Calculated properties

| crystal | symmetry | system | theory | result |
|---|---|---|---|---|
| GeRhTa | F-43m | calculated at 300 K | r2SCAN meta-GGA | wavenumber below which modes carry 50% of the heat in a polycrystal with 100 nm grains 100 cm⁻¹; wavenumber below which modes carry 90% of the heat in a polycrystal with 100 nm grains 177 cm⁻¹ |
| NaLiSi2O5·2H2O | C2/c | electrons | r²SCAN + SOC | peak thermoelectric power factor per relaxation time at 300 K 3.0 ×10¹⁰ W/(m K² s); peak thermoelectric power factor per relaxation time at 600 K 8.4 ×10¹⁰ W/(m K² s); peak thermoelectric power factor per relaxation time at 900 K 15 ×10¹⁰ W/(m K² s) |
| FNTi | Pmmn | calculated at 300 K | r²SCAN+rVV10 | phonon thermal conductivity (κph) 10 W/mK; κ_lat without phonon-isotope scattering 11 W/mK; lattice thermal conductivity including grain-boundary scattering (100 nm grains) 7.5 W/mK; lattice thermal diffusivity (D_lat) 3.8 mm²/s; ρc_v 2.74 MJ/(m³ K); heat-capacity-weighted mean anharmonic linewidth relative to frequency (%) 3.7 |
| half-Heusler YNiBi | F-43m | - | r2SCAN meta-GGA | maximum longitudinal piezoelectric stress coefficient 0.27 C/m2; longitudinal piezoelectric d constant maximised over direction 2.9 pC/N; maximum shear piezoelectric charge constant 5.1 pC/N; magnitude of the hydrostatic piezoelectric coefficient dh 0.0 pC/N; max. longitudinal piezo voltage constant g 14.6 mV m/N; largest electromechanical coupling k_t² 0.2 % |